* bare Ru(0001), gain peak (mostly the antisymmetric C-H stretch of CH3 bonded to N; the lower in wavenumber of 2 such) in the infrared difference spectrum (after less before, reacting groups only, field normal to the surface, 20 cm-1 line width) of the step Hf(NMe2)4 → Hf(NMe2)3* + NMe2*, 1.0 nm² cell: r2SCAN+rVV10 (remark: not checked against measurements; the product may have lower forms) integrated absorption intensity A gained per cell, as for one IR line of equal height 37 km/mol
* PtSSe/HfS₂ van der Waals bilayer in AbC AbC stacking, upper PtSSe layer with S facing HfS₂, Se facing vacuum and Pt in between, sites lettered from the bottom, anions in capitals, strained to a common lattice: r2SCAN+rVV10 (remark: not checked against measurements) spacing of the atomic planes bounding the van der Waals gap 2.918 Å, electrostatic potential difference (vacuum above minus vacuum below) 599.6 mV, ω_shear (rigid layers) 18.3 cm-1, rigid-layer breathing mode frequency 29.0 cm-1, electron transfer from the bottom layer to the top layer 4.36 ×10¹² cm⁻²
* gaseous WO(OMe), name: methoxooxotungsten: G0W0@ωB97X-D3(BJ)//ωB97X-D3(BJ) (remark: not checked against measurements) E_B of occupied level 1 (numbered from the HOMO, degenerate levels grouped) 8.6 eV, E_B of occupied level 2 (numbered from the HOMO, degenerate levels grouped) 8.7 eV, E_B of occupied level 3 (numbered from the HOMO, degenerate levels grouped) 9.0 eV, E_B of occupied level 4 (numbered from the HOMO, degenerate levels grouped) 11.4 eV, E_B of occupied level 5 (numbered from the HOMO, degenerate levels grouped) 11.8 eV, E_B of occupied level 6 (numbered from the HOMO, degenerate levels grouped) 12.1 eV
* gallium(III) phosphide (GaP), vacant P site, net spin 1 μB at charge -2 and 0 μB at charge -3: HISS (remark: one charge is never the lowest (negative U); the same atoms are lower as another defect; such values missed their lab check) vertical photoionization energy for electron emission from charge state -3 1.31 eV, vertical emission energy for radiative capture of a hole by the defect in charge state -3 1.24 eV
* amorphous In-Ga-Zn oxide (In:Ga:Zn = 2:1:2), O atom (bonded to 2 In and 2 Zn; 3.95 Å from the defect) at interstitial H (charge -1; as a hydroxyl; nearest metals Zn at 2.3 Å, Zn at 2.4 Å, In at 2.4 Å, Zn at 2.5 Å and Ga at 3.3 Å): LAK on r2SCAN geometries (remark: such values missed their lab check; a learned potential made the glass; it may ionize in a larger cell; metals trap two of the electrons, and in HSE06 such forms are almost never as stable as charge +1) NQCC C_Q for ¹⁷O -1.62 MHz
* short-circuited W(110)/Hf₀.₅Zr₀.₅O₂(001)/W(110) capacitor with a polar Pca2_1 film, 8 cation planes thick, ordered alloy, bcc W strained to fit the film, abrupt single-domain model, polarization counted from cubic fluorite, with Ta in place of all the outermost cations and 1/2 O added for each outermost cation at its top interface: r2SCAN+rVV10 (remark: not checked against measurements; such voltages were far off in lab checks, mostly with the wrong sign) V_bi at D = 0 (top electron barrier minus bottom) -0.10 V
* bilayer of H-WSeTe (Se-W-Te from the bottom) in AbA BaB stacking, sites lettered from the bottom, anions in capitals: HSE06-D3(BJ) on r2SCAN+rVV10 geometries (remark: not checked against measurements) electrostatic potential difference (vacuum above minus vacuum below) 1458.4 mV
* Rh/Au(100) (single adatom): transition-state theory on PBEsol with r2SCAN+rVV10's prefactor (remark: the same calculation in r2SCAN+rVV10 missed its lab check on barriers; the adatom is metastable, as it's lower once it enters or rearranges the surface; functionals disagree on its spin) single-path hopping rate in the most favourable direction at 25 °C 2.5e-11 s⁻¹, single-path hopping rate in the most favourable direction at 100 °C 1.1e-06 s⁻¹, single-path hopping rate in the most favourable direction at 250 °C 0.23 s⁻¹, single-path hopping rate in the most favourable direction at 400 °C 200 s⁻¹
* aluminum nitride (AlN), B–Ga complex (B_Al–Ga_Al), charge +1, spin 1/2, about C1 symmetry: DD-PBE0 on HSE06 geometries summed spin population Σρ(Al) 0.01 electrons, summed spin population Σρ(B) 0.00 electrons, summed spin population Σρ(Ga) 0.00 electrons, summed spin population Σρ(N) 0.99 electrons
* I-precovered (5.9 atoms/nm²), Si-terminated C54-TiSi₂(111) with adsorbed SiHCl₃, 1.36 nm² cell: rev-vdW-DF2 (remark: this method missed its lab check on clean surfaces; a pose with a barely broken bond is lower; an adsorbed state may be short-lived; the layer has a lower arrangement that the search missed) ΔE_ads relative to the clean surface (positive = weaker adsorption) -0.01 eV
* bare (110)-oriented Mo, band of the antisymmetric N-H stretch of NH2 bonded to two Mo (one mode per cell) at the reacting site before the step NH2* → NH* + H* (earlier: NH2 is adsorbed alone), 1.1 nm² cell: r2SCAN+rVV10 mean bond length ⟨r⟩ of the stretching bonds 1.017 Å, interatomic force constant along the bond axis, from the Cartesian Hessian 39.6 eV/Å²
* Zn at the Σ3 (112)[1-10] symmetric tilt grain boundary in fcc Rh, substituting for Rh, 2.83 solute atoms per nm²: LAK + Landauer transport (remark: the same calculation in r2SCAN missed its lab check on pure metals' clean boundaries; may not be converged) ΔRA relative to the clean boundary 0.115 fΩ m², area-normalized resistance 0.463 fΩ m², 1 − T̄ (T̄ = mean electron transmission probability) 51.9 %, specific Landauer conductance (per unit area) 1.121 ×10¹⁵ S/m²
* cubic diamond (carbon), Al–N complex (Al_C–N_C), charge -1, spin 1/2, about Cs symmetry, nucleus: C with 3 C at 1.49 to 1.50 Å, with the most spin: r2SCAN on HSE06 geometries spin density integrated over the atom's Voronoi cell 0.529 electrons
* SiH₃CH₃* ⟶ SiH₂CH₃* + H* on a 7.6 nm⁻² F-precovered, Si-terminated PtSi(011) surface (b < a < c), 1.58 nm² cell: harmonic transition-state theory on optB88-vdW//rev-vdW-DF2 (remark: the same calculation in rev-vdW-DF2 missed its lab check on clean surfaces' barriers; the surface itself rearranges; the layer rearranges into a lower form than its reference; an adsorbed state may be short-lived; the layer has a lower arrangement that the search missed; the saddle has no imaginary mode on a rigid slab; counts from the reactant's rearranged layer; the top may be too high, as its layer is in a higher form than the reactant's; may include a further rebuilding of the surface) log10 of the reverse reaction rate per site in s⁻¹ at unit coverages and 300 °C 6.5
* rutile stannic oxide, Nb–Zn complex (Nb_Sn–Zn_Sn), charge +1, spin 1, about C1 symmetry, nucleus: Sn with 6 O at 2.02 to 2.20 Å, 4.93 Å from the atom with the most spin: DD-PBE0 on HSE06 geometries (remark: the isotropic part lacks core polarization) isotropic ¹¹⁹Sn hyperfine coupling constant A_iso 67.8 MHz, ¹¹⁹Sn dipolar hyperfine coupling T (A∥ = a_iso + 2T) 3.01 MHz
* HfZrO4 in Pc, W on Hf's site next to Y on Zr's site, polar orthorhombic phase, Hf and Zr in alternate (001) planes, charge -1, spin 1, about C1 symmetry, nucleus: O with 1 W at 2.10 Å, 2 Zr at 2.15 to 2.30 Å and 1 Hf at 2.22 Å, 2.1 Å from the atom with the most spin: r2SCAN on HSE06 geometries (remark: in a test radical the isotropic part was over 25% off the all-electron value) isotropic hyperfine parameter a for ¹⁷O -2.17 MHz, electron–nuclear dipolar coupling constant T for ¹⁷O (A∥ = A_iso + 2T) 1.60 MHz